First-principles data

Calculations on cotunnite-type PbBr2 in Pnma with r2SCAN yield an energy of formation of -1.06 eV/atom. When it is measured, the formation enthalpy is -277.4 kJ/mol, or -0.9584 eV/atom (298 K).
Calculations on Sr3BiCrTc3O12 in R3 with r2SCAN+U yield an energy of formation of -2.33 eV/atom.
With PBE, we obtain for Ba3Dy4O9 in R32 (remark: 4f levels left out) a calculated least direct gap of 3.35 eV.
Calculations on LaAg in Cmcm with r2SCAN yield a net moment of 0.09 μB/atom.